{"compound": "hydroxylated monoclinic HfO₂(1̄11) surface with 2.3 terminal and 2.3 bridging OH groups per nm²", "system": "reaction Hf(NEtMe)4 → Hf(NEtMe)3* + NEtMe* (with further changes of bonds; Hf(NEtMe)4 = tetrakis(ethylmethylamido)hafnium), 10 Pa gas pressure, 1.31 nm² cell", "method": "transition-state theory on HSE06-D3(BJ)//r2SCAN+rVV10", "remark": "r2SCAN+rVV10 missed its lab check on sticking probabilities; crowded by its periodic images; with estimated vibrations", "log10 of the rate constant of the reaction from the adsorbed state in s⁻¹ (250 °C)": 5.4}